| Crystal | Case | Functional | Remark | 200 °C forward rate constant, log10(k/s⁻¹) | 300 °C forward rate constant, log10(k/s⁻¹) | 400 °C forward rate constant, log10(k/s⁻¹) | log10 of the reverse rate constant in s⁻¹ at 300 °C, per site at unit coverages |
|---|---|---|---|---|---|---|---|
| O loss from CH3NC(CH3)(O)NCH3* to give Me-amd* + O* on the Ru(10-11) facet | Me-amd: N,N'-dimethylacetamidinate | harmonic transition-state theory on optB88-vdW//rev-vdW-DF2 | the same calculation in rev-vdW-DF2 missed its lab check on barriers | 9.1 | 9.8 | 10.4 | -1.6 |